[r2SCAN] Tl2ScLiF6 (#225), neutral thallium vacancy (VTl), 40-atom supercell (remark: doubtful): net spin magnetization integrated over the cell = 0.408 Bohr magnetons, largest local magnetic moment (spin contribution) = 0.071 Bohr magnetons
[r2SCAN] Al3Ga5P8 (#8), germanium replacing phosphorus (GeP) (site 4 of 8), on 1 of 16 sublattice sites (remark: doubtful: the moment doesn't fit the electron count, so bands are partly filled on this k-mesh): net spin magnetization integrated over the cell = 0.556 Bohr magnetons, largest local magnetic moment (spin contribution) = 0.118 Bohr magnetons
[TASK] orthorhombic AgCNS, titanium replacing silver (TiAg), on 1 of 8 sublattice sites: net spin magnetization integrated over the cell = 1 Bohr magnetons, largest local magnetic moment (spin contribution) = 1.348 Bohr magnetons
[r2SCAN] Zn4P6N12O (#217), gallium replacing zinc (GaZn), on 1 of 8 sublattice sites: net spin magnetization integrated over the cell = 1 Bohr magnetons, largest local magnetic moment (spin contribution) = 0.197 Bohr magnetons
[PBEsol] Hf2BaO5 (#12), hydrogen replacing oxygen (HO) (site 5 of 8), on 1 of 30 sublattice sites (remark: doubtful): net spin magnetization integrated over the cell = 0.327 Bohr magnetons, largest local magnetic moment (spin contribution) = 0.029 Bohr magnetons
[r2SCAN+rVV10] BaSi4O9 (P-6c2), Li substituting for Si (6-fold site), 1 in 8: net spin magnetization integrated over the cell = 3 Bohr magnetons, largest local magnetic moment (spin contribution) = 0.344 Bohr magnetons
[r2SCAN] GaCoB2O6 (#148), neutral oxygen vacancy (VO), 40-atom supercell: net spin magnetization integrated over the cell = 14 Bohr magnetons, largest local magnetic moment (spin contribution) = 2.962 Bohr magnetons
[r2SCAN+rVV10] VTaO5 (#62), rhenium replacing tantalum (Re_Ta), on 1 of 4 sublattice sites: net spin magnetization integrated over the cell = 2 Bohr magnetons
[r2SCAN] Mn2Cr3GaS8 (R-3m), Cu substituting for Mn, 1 in 4 (remark: doubtful: the moment doesn't fit the electron count, so bands are partly filled on this k-mesh): net spin magnetization integrated over the cell = 3.168 Bohr magnetons, largest local magnetic moment (spin contribution) = 4.205 Bohr magnetons
[PBEsol] TaScMgO5 (#38), nitrogen replacing oxygen (NO) (site 2 of 6), on 1 of 30 sublattice sites: net spin magnetization integrated over the cell = 1 Bohr magnetons, largest local magnetic moment (spin contribution) = 0.517 Bohr magnetons
[r2SCAN+D3(BJ)] MoLi2NaF6 (#148), bromine replacing fluorine (BrF), on 1 of 24 sublattice sites: net spin magnetization integrated over the cell = 12 Bohr magnetons, largest local magnetic moment (spin contribution) = 1.969 Bohr magnetons
[LDA] Al2SSe2 (I41md), As substituting for S, 1 in 6: net spin magnetization integrated over the cell = 1.001 Bohr magnetons, largest local magnetic moment (spin contribution) = 0.341 Bohr magnetons
[r2SCAN-L] B-niobium pentoxide (#15), calcium replacing niobium (CaNb), on 1 of 8 sublattice sites: net spin magnetization integrated over the cell = 3 Bohr magnetons, largest local magnetic moment (spin contribution) = 0.886 Bohr magnetons
[optB88-vdW] HgB2C8N8 (#164), neutral boron vacancy (VB), 38-atom supercell: net spin magnetization integrated over the cell = 1 Bohr magnetons, largest local magnetic moment (spin contribution) = 0.905 Bohr magnetons
[rSCAN] AlGaBN3 (#36), neutral nitrogen interstitial (N_i), 24-atom supercell: net spin magnetization integrated over the cell = 1 Bohr magnetons, largest local magnetic moment (spin contribution) = 0.295 Bohr magnetons
[sX-LDA] Fe3NiN (Pm-3m), Pd substituting for Ni, 1 in 8 (remark: doubtful: the cells may be in different spin or electronic states, so their differences needn't come from the stated change): net spin magnetization integrated over the cell = 91.57 Bohr magnetons, largest local magnetic moment (spin contribution) = 3.722 Bohr magnetons